Simulation summary

## aqueous Si-N scission of Si(NHSiH$_3$)(NH$_2$)$_2$-NHSiH$_3$ (SiN cluster model) by 2 HF, microsolvated by 3 additional H2O, c(preassociated etchant) = 1 mol/L, associative path
LC-ωPBE-D3(BJ)/SMD//B3LYP-D4 results
remark: this method missed its lab check
ΔG(separated reactants → product complex) at 25 °C: -119.6 kJ/mol

## the aqueous cleavage of the Si-Si bond of SiH(SiH3)2-SiH3 (a cluster model of silicon) by HF2⁻, 2 further explicit waters, etchant at 1 mol/L, associative path
ωB97M-V/SMD//B3LYP-D4 results
remark: this method missed its lab check
ΔG(separated reactants → product complex) at 25 °C: -60.1 kJ/mol

## cleavage of the Si–N bond of the silicon nitride cluster model SiF$_3$-N(SiH$_3$)$_2$ by H$_3$PO$_4$ in aqueous solution, 4 additional explicit water molecules, 1 M etchant, associative mechanism
r2SCAN-D4/SMD//B3LYP-D4 results
remark: this method missed its lab check
ΔG(separated reactants → product complex) at 25 °C: -16.2 kJ/mol

## Ge–O bond cleavage in Ge(OH)F$_2$-OSiH$_3$ (a cluster model of SiGe oxide) by aqueous HF$_2$⁻, 3 additional explicit water molecules, 1 M etchant, associative mechanism
ωB97M-V/C-PCM//B3LYP-D4 results
remark: this method missed its lab check
ΔG(separated reactants → product complex) at 25 °C: -57.3 kJ/mol